- Ba₂Hf₂Se₃Te₃ (space group P6̄m2), at 2 GPa: PBE density of states within about 0.2 eV of the Fermi level 0.297 states/eV per atom
- B2 argentous fluoride, (001) plane strained biaxially by -1%: LDA (remark: without LO-TO splitting) top optical phonon 198 cm-1; vs observed: unstrained AgF (Fm-3m): zone-centre TO phonon = 176 cm⁻¹ (low temperature)